Computed values

a bilayer of ZrSSe (Se-Zr-S from the bottom) on PtSe2 in AbC AcB stacking (sites lettered from the bottom, anions in capitals, strained to a common lattice) was studied in rev-vdW-DF2 (remark: not checked against measurements; sensitive to the choice of valence shells), where its interlayer distance between facing atomic planes equals 3.024 Å.
Within (RPA+rSE)@PBEsol//r2SCAN+rVV10, the reaction HF(g) → HF(surface, split or whole) on rearranged bare monoclinic ZrO2(001) after adsorption of 8.4 HF/nm² (1.07 nm² surface cell) (remark: not checked against measurements; a rebuilt layer, which a real surface needn't reach; rSE may overbind here) is found to have a mean energy change of the reaction on going from zero to this coverage of -1.92 eV.
Within PBE0-D3(BJ)//ωB97X-D3(BJ) (ωB97X-V for some structures), the abstraction reaction W(CH3)6 + O → W(CH2)(CH3)5 + OH in the gas phase (remark: the same calculation in ωB97M-V missed its lab check on activation energies) is found to have an activation enthalpy ΔH‡ at 298 K for the triplet pathway from isolated reactants of -19.1 kJ mol⁻¹.
Within PBEsol ΔSCF on r2SCAN+rVV10 geometries, an N atom (in a molecule with no bond to the surface; bonded to N and C; accepting an H bond from O) of intact adsorbed benzotriazole on Si(100)-(2×1) slab with one OH at the same end of every dimer in a row and one H at the opposite end (0.85 nm⁻² coverage) (remark: its lab check passed, but had no case like this; the surface is metastable, as it has a lower form; less sure, as electrons probably drifted into a level that the hole pulls down) is found to have a binding energy Eb of the nitrogen 1s level with respect to the vacuum level of the surface without adsorbates (calibrated to one measured line) of 404.94 eV.
Within harmonic transition-state theory on rev-vdW-DF2, the surface reaction Mo(CH2CHCH2)4_ads → Mo(CH2CHCH2)3(CH2CHCH)_ads + H_ads on Mo(110) with 9.1 × 10¹⁴ cm⁻² of preadsorbed NH (surface cell area 1.75 nm²) (remark: this method missed its lab check on clean surfaces' barriers; the layer rearranges into a higher form than its reference, and a lower one may exist; the layer has a lower arrangement that the search missed; a lower path may have been missed; may be too fast, as any rise to the separated fragments isn't counted) is found to have a base-10 logarithm of the forward reaction rate constant in s⁻¹ at 200 °C of 5.1, a base-10 logarithm of the forward reaction rate constant in s⁻¹ at 300 °C of 6.6 and a base-10 logarithm of the forward reaction rate constant in s⁻¹ at 400 °C of 7.6.
Within rev-vdW-DF2, SiH3N(CH3)2/NbSi2(10-12) (Si-terminated, Si precoverage 13.7 nm⁻²) (surface cell area 1.53 nm²) (remark: this method missed its lab check on clean surfaces; the surface itself rearranges; the layer has a lower arrangement that the search missed) is found to have a surface binding energy of the adsorbate, Eb (negative if bound) of -0.95 eV.
The Pt_Al defect in Ti2AlC in No. 194 was studied in RPBE on r2SCAN geometries (remark: not checked against measurements), where its defect formation energy of dissolved Pt, chemical potentials fixed by bulk Pt and bulk Al equals -0.21 eV.
gaseous Rh(NH2)(OAc)2 (name: bis(acetato)(amido)rhodium) was studied in binary-encounter-Bethe (BEB) theory on G0W0 levels//ωB97X-D3(BJ) (remark: not checked against measurements), where its electron-impact total ionization cross section (TICS) at 70 eV equals 25.1 Å², its electron-impact total ionization cross section (TICS) at 100 eV equals 25.1 Å², its electron-impact total ionization cross section (TICS) at 200 eV equals 20.9 Å², its electron-impact total ionization cross section (TICS) at 500 eV equals 12.8 Å² and its electron-impact total ionization cross section (TICS) at 1000 eV equals 7.90 Å².
One impact of a neutral 25 eV H atom on amorphous SiO2 with 4.1 Si-CH3 per nm² (along the normal, aimed 0.1 Å from the highest Si atom, closest distance of the line 1.28 Å to H 1.7 Å above the top and 1.40 Å to C 0.8 Å above the top, with the slab at 0 K, depths taken from the host's highest atom, positive beneath, negative above) was studied in r2SCAN molecular dynamics (remark: the pseudopotentials make the closest collision's repulsion too low; one trajectory, not a mean; a learned potential made the glass), where its depth of the impinging particle after 5.8 fs of simulation time equals -0.42 Å, its depth of the impinging particle after 6.4 fs of simulation time equals -0.25 Å, its depth of the impinging particle after 7.5 fs of simulation time equals -0.60 Å, its depth of the impinging particle after 8.5 fs of simulation time equals -1.18 Å, its depth of the impinging particle after 10.5 fs of simulation time equals -2.33 Å and its depth of the impinging particle after 11.5 fs of simulation time equals -2.91 Å.
Within r²SCAN, a Zn atom (bonded to 5 O; 3.37 Å from the defect) at an O vacancy holding one H (charge -1; as H on metal; the missing O was bonded to 3 In and 1 Zn; nearest metals In at 1.6 Å, In at 2.0 Å, Zn at 2.3 Å, In at 2.7 Å and In at 3.6 Å) in indium zinc oxide (amorphous, 1 In per 3 Zn) (remark: such values missed their lab check; a learned potential made the glass; it may ionize in a larger cell; metals trap two of the electrons, and in HSE06 such forms are almost never as stable as charge +1) is found to have a ⁶⁷Zn quadrupolar coupling constant C_Q of 22.0 MHz and a quadrupole asymmetry parameter η of 0.29.
Within r2SCAN on HSE06 geometries, Ag on Hf's site in HfZrO4 in Pc (polar orthorhombic phase, Hf and Zr in alternate (001) planes, charge 0, spin 1/2, about C1 symmetry, nucleus: Zr with 7 O at 2.09 to 2.26 Å, 2.09 Å from the atom with the most spin) (remark: not checked against measurements) is found to have a ⁹¹Zr quadrupole coupling constant CQ of -33.7 MHz.
Within PBEsol on r2SCAN+rVV10 geometries, ferroelectric orthorhombic (Pca2_1) Hf0.5Zr0.5O2(001) sandwiched between RuAl(110) electrodes under short-circuit conditions (8 cation planes thick, ordered alloy, CsCl-type RuAl strained to fit the film, abrupt single-domain model, polarization counted from cubic fluorite, with 1 O removed for each outermost cation at its top interface, polarized away from the top interface) (remark: not checked against measurements; includes any change in the interface's reconstruction) is found to have a ΔE vs. stoichiometric interface (ref. O2, 0 K, no correction) of 3.60 eV per O removed.
Within r²SCAN, a Ga atom (bonded to 6 O; 3.30 Å from the defect) at interstitial H (charge -1; as H on metal; nearest metals Ga at 1.6 Å, Ga at 1.6 Å, Ga at 2.5 Å, Ga at 3.1 Å and Ga at 3.3 Å) in amorphous In-Ga-Zn-O (In:Ga:Zn = 1:4:1) (remark: not checked against measurements; a learned potential made the glass; usually not the lowest form at this charge; includes a lasting rearrangement of the glass; without the cell's charged background, about 0.2 eV higher per unit of positive charge; with the core hole its sign may differ) is found to have a Ga 1s binding energy shift in the initial-state approximation, relative to the Ga mean in the pristine film of -0.75 eV and a Ga 1s BE shift (initial state only, same atom, defective minus pristine) of -0.14 eV.
Within DD-RSH-CAM, the Bi_Se defect in GeAsSe in No. 52 is found to have a nearest-neighbour Bi–Se distance, charge state +3 of 2.80 Å, an off-center displacement of Bi (charge state +3) of 1.33 Å, a nearest-neighbour Bi–Ge distance, charge state +1 of 2.76 Å, an off-center displacement of Bi (charge state +1) of 0.73 Å, a nearest-neighbour Bi–Ge distance, charge state 0 of 2.69 Å and an off-center displacement of Bi (charge state 0) of 0.47 Å.
Within HISS, the (v_Si + S_C) complex in 4H-silicon carbide (hk pair with h on the C sublattice and k on the Si sublattice, net magnetic moment 1 μB when the charge is -1 and 0 μB when it is -2) (remark: such values missed their lab check) is found to have a classical (Franck-Condon) emission energy for radiative electron capture at charge -1 of 0.57 eV, a vertical photoionization energy for electron emission from charge state -2 of 1.51 eV, a vertical PL energy, valence band hole captured by the defect at q = -2 of 2.17 eV and a Franck-Condon photoionization energy for hole release from charge -1 of 3.11 eV.
RuSi deposition on (110)-oriented, Ru/Si-terminated CsCl-type RuSi by thermal ALD with Ru(CO)5, SiHCl3 and H2 dosed in that order (doses: 10 Pa for 2 s then 100 Pa for 10 s then 100 Pa for 10 s, with 5 s purges) was studied in a mean-field microkinetic model on RPBE//rev-vdW-DF2 (worse than guessing on published processes) (remark: this model missed its lab check; growth from the precursor alone may be false; the model has no sink for the precursor's carbon, so any that stays limits growth; unlimited, CVD-like growth from an endless supply of gas, off the film's composition), where its net Si GPC at 400 °C equals 0.010 atoms/nm².